Simulation summary

formula & system & method & remark & log10 of the ratio of the uptake rate on Ru(0001) to that on TiO$_{2}$ at 250 °C & log10 of the ratio of the uptake rate on Ru(0001) to that on TiO$_{2}$ at 350 °C \\
\hline
bare Ru(0001) as against amorphous TiO$_{2}$ with 4.1 × 10¹⁴ OH/cm² & initial uptake of bis(2,4-dimethylpentadienyl)ruthenium with no inhibitor, precursor at 10 Pa & transition-state theory on r²SCAN+rVV10 (no better than guessing on published processes) & this method missed its lab check on sticking probabilities; first steps on ideal surfaces, not a film's selectivity; one patch of a glass that a learned potential made; this approach missed its lab check on selectivity; uptake on Ru(0001) may be too high & 3.7 & 2.9 \\